DFT results

SiCl₄* → SiCl₃* + Cl* on Si/Ti-terminated Ti₅Si₃(0001) by RPBE//rev-vdW-DF2 (remark: the program warned about an electronic state; the barrier may be too low, as DFT didn't follow the whole path) → barrier height from the adsorbed reactant to the transition state 0.00 eV, E_TS − E(gas-phase reactant) -0.93 eV
reaction Ru(chd)(CO)3* → Ru(CO)3* + chd* on Al-terminated RuAl(100) precovered with 16.1 H per nm², 1.61 nm² cell, chd: 1,3-cyclohexadiene by optB88-vdW//rev-vdW-DF2 (remark: the same calculation in rev-vdW-DF2 missed its lab check on clean surfaces' barriers; a lower path may have been missed; only an estimate, as no saddle converged) → barrier height from the adsorbed reactant to the transition state 1.17 eV, E_TS − E(gas-phase reactant) -1.08 eV
reaction Ti(N(CH3)2)2(Cp)* → Ti(N(CH3)2)2* + (Cp)* on Si/Ti-terminated C54-TiSi2(131) (axes a < b < c) by r²SCAN+rVV10//rev-vdW-DF2 (remark: the same calculation in rev-vdW-DF2 missed its lab check) → barrier height from the adsorbed reactant to the transition state 2.05 eV
dissociation of adsorbed CH₃OH into adsorbed CH₃ and OH on the Al-terminated NiAl(100) surface by optB88-vdW//rev-vdW-DF2 (remark: the same calculation in rev-vdW-DF2 missed its lab check) → barrier height from the adsorbed reactant to the transition state 0.90 eV, E_TS − E(gas-phase reactant) -0.16 eV
the reaction Al(CH3)3* → Al(CH3)2* + CH3* on Al-terminated Al3Ta(110) precovered with 7.2 Br per nm², 1.4 nm² cell by RPBE//rev-vdW-DF2 (remark: the surface itself rearranges; the layer rearranges into a lower form than its reference; the layer has a lower arrangement that the search missed; counts from the reactant's rearranged layer; may include a further rebuilding of the surface; the reactant is unbound in this method, so this means little) → barrier height from the adsorbed reactant to the transition state 0.46 eV
elementary step NH₃* → NH₂* + H* on the Al/Cu-terminated η2-CuAl(001) surface, with cell axes ordered b < c < a by r²SCAN+rVV10//rev-vdW-DF2 (remark: the same calculation in rev-vdW-DF2 missed its lab check) → barrier height from the adsorbed reactant to the transition state 1.20 eV, E_TS − E(gas-phase reactant) -0.05 eV
reaction Ti(HN(CH3)2)CpN* → TiCpN* + HN(CH3)2* on N/Ti-terminated TiN(100) by RPBE//rev-vdW-DF2 → barrier height from the adsorbed reactant to the transition state 1.00 eV
reaction Mo(CH2CHCH2)Cp(CO)2* → Mo(CH2CHCH2)Cp(CO)* + CO* on Mo(111) by rev-vdW-DF2 (remark: this method missed its lab check) → barrier height from the adsorbed reactant to the transition state 0.49 eV, E_TS − E(gas-phase reactant) -4.40 eV
reaction Pt(CH3)3(Cp)* → Pt(CH2)(CH3)2(Cp)* + H* on Si-terminated PtSi(011) (axes b < a < c) precovered with 3.8 N(CH3)2 per nm², 1.58 nm² cell by optB88-vdW//rev-vdW-DF2 (remark: the same calculation in rev-vdW-DF2 missed its lab check on clean surfaces' barriers) → barrier height from the adsorbed reactant to the transition state 1.64 eV, E_TS − E(gas-phase reactant) 0.92 eV
dissociation of adsorbed Cp into adsorbed cyclo[CCHCHCHCH] and an adsorbed H atom on Rh(100) by r²SCAN+rVV10//rev-vdW-DF2 (remark: the same calculation in rev-vdW-DF2 missed its lab check) → barrier height from the adsorbed reactant to the transition state 1.30 eV
the reaction Hf(NH3)I3* → Hf(NH2)I3* + H* on Hf/N-terminated HfN(100) by rev-vdW-DF2 (remark: this method missed its lab check; the barrier may be too low, as DFT didn't follow the whole path) → barrier height from the adsorbed reactant to the transition state 0.38 eV
reaction Ir(C2H4)2(acac)* → Ir(C2H4)(acac)* + C2H4* on Ir(111) precovered with 5.0 C2H5 per nm², 1.61 nm² cell, acac: acetylacetonate by rev-vdW-DF2 (remark: this method missed its lab check on clean surfaces' barriers; DFT didn't follow the whole path) → barrier height from the adsorbed reactant to the transition state 1.98 eV